Within r2SCAN+rVV10, a surface Al atom (bonded to 6 Al, and to N of the adsorbate; 0.3 Å above the adsorbate-free surface's top heavy atom) beside the adsorbed product of the step SiMe3* → SiMe2* + Me* (earlier: SiMe3(NMe2) dissociates at its bond to NMe2) on clean Al(111) (0.91 nm⁻² coverage) (remark: the product may have lower forms) is found to have a shortest Al–Al bond length of 2.83 Å, a longest Al–Al bond length of 3.02 Å and a d(Al–N_ads) of 2.00 Å.